single Fe adatom at a close-packed step of fcc Co(100); r2SCAN+rVV10; energy change on moving from the terrace to the foot of the step: -0.748 eV
isolated Au adatom at the B-type step (triangular microfacet) on Ti(0001); PBEsol; energy change on moving from the terrace to the foot of the step: -0.221 eV
Bi adatom at a close-packed Rh(100) step; RPBE; energy change on moving from the terrace to the foot of the step: -0.124 eV
isolated Rh adatom at the B-type step (triangular microfacet) on Ag(111); RPBE (remark: the adatom is metastable, as it's lower once it enters or rearranges the surface); energy change on moving from the terrace to the foot of the step: -0.745 eV
single Au adatom at a close-packed step on Au(100); PBEsol; energy change on moving from the terrace to the foot of the step: -0.184 eV
a single Nb adatom at an A step (with a square microfacet) of Re(0001); r2SCAN+rVV10; energy change on moving from the terrace to the foot of the step: -1.128 eV